Task: estimate the HSE06 result for Hf on Si's site next to interstitial H in α-quartz SiO2 [P3221] (net spin 1 μB at charge 0 and 0 μB at charge -1, in a metastable form at charge 0) (remark: one charge is never the lowest (negative U); one vibration describes it poorly; such values missed their lab check).
Answer: Huang-Rhys parameter for charge state 0, from the relaxed geometry of charge state -1 66, effective phonon energy at charge 0, 0/-1 configuration coordinate 28 meV, Huang-Rhys parameter for charge state -1, from the relaxed geometry of charge state 0 55, effective phonon energy at charge -1, 0/-1 configuration coordinate 54 meV and emission linewidth at 0 K for hole capture by the -1 charge state 0.64 eV

Q: What does DD-r2SCAN give for interstitial nitrogen (N_i) in baddeleyite-type hafnium dioxide (net spin 0 μB at charge +1 and 1 μB at charge 0, in a metastable form at charge +1) (remark: a lower electronic state was found; one vibration describes it poorly; such values missed their lab check)?
A: The Huang-Rhys parameter for charge state +1, from the relaxed geometry of charge state 0 is 48, the effective phonon energy at charge +1, +1/0 configuration coordinate is 42 meV and the effective phonon energy at charge 0, +1/0 configuration coordinate is 32 meV.

Q: What does r2SCAN give for P on Si's site next to interstitial H in β-Si3N4 [P63/m] (net spin 0 μB at charge +2 and 1 μB at charge +1, in a metastable form at charge +2) (remark: a lower electronic state was found; it has rearranged away from the named sites; one charge is never the lowest (negative U); the pair isn't bound at some charges; one vibration describes it poorly; from an extrapolated curve; such values missed their lab check)?
A: The Huang-Rhys parameter for charge state +1, from the relaxed geometry of charge state +2 is 40.

Q: What does HSE06 give for a ruthenium-on-zirconium substitution (Ru_Zr) in monoclinic zirconium oxide [P2_1/c] (net spin 0 μB at charge -2 and 1 μB at charge -3) (remark: a lower electronic state was found; one charge is never the lowest (negative U); one vibration describes it poorly; such values missed their lab check)?
A: The Huang-Rhys parameter for charge state -2, from the relaxed geometry of charge state -3 is 80, the effective phonon energy at charge -2, -2/-3 configuration coordinate is 27 meV and the effective phonon energy at charge -3, -2/-3 configuration coordinate is 24 meV.

Task: estimate the DD-r2SCAN result for the tin–hydrogen complex (Sn_Ga–H_i) in indium gallium zinc oxide [P2/m] (with its cations ordered, net spin 1 μB at charge +1 and 0 μB at charge 0, in a metastable form at charge 0) (remark: one charge is never the lowest (negative U); the pair isn't bound at some charges; one vibration describes it poorly; such values missed their lab check).
Answer: Huang-Rhys parameter for charge state +1, from the relaxed geometry of charge state 0 61, effective phonon energy at charge +1, +1/0 configuration coordinate 21 meV, effective phonon energy at charge 0, +1/0 configuration coordinate 27 meV and emission linewidth at 0 K for hole capture by the 0 charge state 0.42 eV

Q: What does HISS give for a tin-on-aluminum substitution (Sn_Al) in aluminium nitride (net spin 1 μB at charge 0 and 0 μB at charge -1) (remark: one charge is never the lowest (negative U); one vibration describes it poorly; such values missed their lab check)?
A: The Huang-Rhys parameter for charge state 0, from the relaxed geometry of charge state -1 is 34, the effective phonon energy at charge 0, 0/-1 configuration coordinate is 37 meV, the Huang-Rhys parameter for charge state -1, from the relaxed geometry of charge state 0 is 28, the effective phonon energy at charge -1, 0/-1 configuration coordinate is 52 meV and the emission linewidth at 0 K for hole capture by the -1 charge state is 0.52 eV.

Q: What does HISS give for interstitial silver (Ag_i) in 4H-carborundum (net spin 0 μB at charge +1 and 1 μB at charge 0) (remark: one charge is never the lowest (negative U); one vibration describes it poorly; such values missed their lab check)?
A: The Huang-Rhys parameter for charge state +1, from the relaxed geometry of charge state 0 is 35, the effective phonon energy at charge +1, +1/0 configuration coordinate is 28 meV, the effective phonon energy at charge 0, +1/0 configuration coordinate is 22 meV and the emission linewidth at 0 K for hole capture by the 0 charge state is 0.30 eV.

Task: estimate the HISS result for the aluminum–vacancy pair (Al_Si–v_Si) in elemental silicon (net spin 2 μB at charge -1 and 1 μB at charge -2) (remark: the spin is unsure; it has rearranged away from the named sites; one vibration describes it poorly; such values missed their lab check).
Answer: Huang-Rhys parameter for charge state -1, from the relaxed geometry of charge state -2 9.0, effective phonon energy at charge -1, -1/-2 configuration coordinate 18 meV, Huang-Rhys parameter for charge state -2, from the relaxed geometry of charge state -1 14 and effective phonon energy at charge -2, -1/-2 configuration coordinate 23 meV